Crystal; Symmetry; Functional; Remark; Result
Rh3B; Imm2; r2SCAN meta-GGA; -; "energy width ΔE of the hyperbolic window 0.00 eV; mean imaginary dielectric constant ε₂ due to interband transitions at wavelengths of 800 to 2500 nm 71"
K2Nd2PaSe6; C2/m; r²SCAN+rVV10; -; "density-of-states mass of conduction electrons 1.2 mₑ; Nc at 300 K 3.2e+19 per cm³; energy difference from the first conduction band to the next with the same spin 0.03 eV; spin splitting between the conduction band edges 0.08 eV; valence-band density-of-states effective mass 12 mₑ; NV (300 K) 1e+21 per cm³"
InGa3Sn; P-1; r2SCAN meta-GGA; metallic, and in good metals electrons carry most of the heat; "Pugh's ratio B/G 4.44; longitudinal speed of sound 2.83 km s⁻¹; transverse acoustic velocity 1.18 km s⁻¹; average acoustic velocity 1.33 km s⁻¹; Debye temp. 141 K; minimum phonon thermal conductivity 0.37 W/m-K"
La4Sb2TeS; Imma; r²SCAN+rVV10; -; "lightness in the CIE L*a*b* color space 62; a* coordinate in CIELAB color space -1; b* -3; metric chroma C*ab 3"
VHSe; P21/m; r²SCAN+rVV10; -; "occupation n_3d per V atom 3.9; centre of gravity of the occupied V 3d states with respect to the Fermi energy -2.14 eV; occupation n_1s per H atom 1.2; centre of gravity of the occupied H 1s states with respect to the Fermi energy -5.38 eV; occupation n_4p per Se atom 4.3; centre of gravity of the occupied Se 4p states with respect to the Fermi energy -3.33 eV"
C24H32N6O2S4; P-1; r²SCAN+rVV10 shifted to the HSE06 gap; -; "calculated absorption threshold measured from the band-gap energy 0.01 eV; direct absorption onset at α = 10 μm⁻¹ 2.73 eV; α_dir(589 nm) 0.00 per μm; photovoltaic efficiency limit of a 0.5 μm film from direct optical transitions 7.8 %"
Pd2IrSe6; C2/m; r²SCAN+rVV10; -; "lightness in the CIE L*a*b* color space 80; a* coordinate in CIELAB color space 1; b* 2; metric chroma C*ab 2"
La3Ru2Ge4; C2/m; r2SCAN meta-GGA; -; "intensity reflection coefficient at 450 nm 45 %; intensity reflection coefficient at 550 nm 45 %; intensity reflection coefficient at 633 nm 46 %; intensity reflection coefficient at 650 nm 46 %"